Calculated properties

GaAlNAs (space group P3m1), +1.5% uniaxial strain along [0001]
functional: PET-OMat-S (machine-learned potential)
atomic volume: 17 Å3/atom

In2PAs (space group P-4m2), at 4 GPa
functional: LDA
remark: without LO-TO splitting
highest Γ-point phonon frequency: 331 cm^-1

TiSr2GeO6 (space group Fm-3m), on the lattice of Sr2HfGeO6
functional: r2SCAN
remark: doubtful
harmonic average of the effective mass of holes over crystal directions: 1.142 m₀

Sb2MnO5 (space group Cmc21)
functional: PBE+U
highest spin magnetic moment among all atomic sites: 4.550 Bohr magnetons

Re2S3Te (space group Imm2)
functional: PBE+D3(BJ)
atomic volume: 19 Å3/atom

Ag2K2SeTe (space group P4mm)
functional: PBE+D3
ΔHf: -0.7 eV per atom

Rb4HCl3 (space group P4/mmm)
functional: PBEsol+D3
theoretical smallest valence-to-conduction band gap at the same k-point: 3.528 eV

wurtzite aluminum antimonide (space group P63mc)
functional: PBE
lowest zone-center optical phonon frequency (negative if imaginary): 47.37 cm^-1

chalcopyrite copper indium diselenide, +2.4% uniaxial strain along [110]
functional: PBE+D4
strain energy per atom: 2.541 meV/atom
uniaxial stress (tension positive): 1.398 GPa

W4S5Se3 (space group Pm), +0.5% biaxial strain in the (001) plane
functional: PBE+D3(BJ)
remark: doubtful
electron effective mass m*: 0.43 m₀

In2Ga2SbAs3 (space group Pm)
functional: MACE-MPA-0+D3(BJ) (machine-learned potential)
atomic volume: 27 Å3/atom

NiPdSi2 (space group Pmn21), -0.5% biaxial strain in the (100) plane
functional: PBE
d_max from Si to its first coordination shell: 2.720 Å
lattice strain perpendicular to the (100) planes: 0.719 %